Simulation summary

formula, symmetry, functional, formation energy per atom [eV atom⁻¹]
Sn2PbMg2S5, I4/mmm, SevenNet-0 (machine-learned potential), -0.78